First-principles data

compound	space group	experiment	functional	result
CsH	Cmcm, no. 63	CsH (Fm-3m): band gap = 4.4 eV (at zero pressure)	HSE06	calculated band gap 3.46 eV
SrPbSe$_2$	R$\bar{3}$m, no. 166	-	r2SCAN+rVV10	density 6.30 g/cm³; energy above competing phases 25 meV/atom; cohesive energy 4.12 eV/atom